Computed values

[PBE0-D3(BJ)//ωB97X-D3(BJ)] gas-phase dissociative ionization e⁻ + ZnMe(OAc) → ZnMe + OAc⁺ (rearranged) + 2 e⁻ (remark: not checked against measurements): thermochemical onset at 0 K = 12.19 eV
[r2SCAN+rVV10//rev-vdW-DF2] reaction Si2H6* + F* → SiH3SiH2* + HF* on Si-terminated Mo3Si(110) (remark: the same calculation in rev-vdW-DF2 missed its lab check; an adsorbate has partly split): activation energy relative to the separately adsorbed reactants = 1.32 eV
[HSE06 at r2SCAN's lattice] α-Al2O3 in R-3c, Si on Al's site next to interstitial H, charge 0, C1 symmetry, local vibrational mode: the highest of 3, mainly a stretch of Si-H (remark: the structure may be metastable in r2SCAN): vibrational frequency in the harmonic approximation = 2782 1/cm
[DFT (PBEsol)] Ti incorporated in place of Hf in a stack of (010)-oriented monoclinic HfO2 between (110)-oriented molybdenum electrodes with 5.6 additional O per nm², within the monoclinic HfO2 layer, d = 3.2 Å from the electrode's outermost plane, interface 1, 7 O neighbours, 9.4×10¹³ cm^-2 (remark: one site in one model): defect-induced gain in Bader electrons of the electrode = -0.06, net Bader charge of the Ti atom = 2.19 e